DFT results

MACE-MPA-0 (machine-learned potential) run on α-Hf, (101̄0)-oriented surface, 11.1 Å film finished: surface energy = 1.83 J/m²